Computed values

Task: estimate the PET-MAD-S 1.6 (machine-learned potential) result for Nb2VCN2 (I4/mmm).
Answer: incompressibility 253 GPa

Q: What does DFT-LDA give for GeSiS4 (I-4)?
A: The incompressibility is 28 GPa.

Q: What does optB88-vdW give for InZn3La (I4mm)?
A: The incompressibility is 70 GPa.

Task: estimate the DFT (PBEsol) result for ZnSr3N2O (P4/mmm).
Answer: incompressibility 79 GPa

Task: estimate the hybrid DFT (HSE06) result for Pt3PdIr4 (I4/mmm).
Answer: incompressibility 322 GPa

Task: estimate the DFT (PBEsol) result for AuAg2Pd9 (P-3m1).
Answer: incompressibility 187 GPa

Task: estimate the DFT (PBEsol) result for ZrSiC2 (P3m1).
Answer: incompressibility 165 GPa

Q: What does PET-OMAD-S (machine-learned potential) give for W2SiGe (P2/m)?
A: The incompressibility is 198 GPa.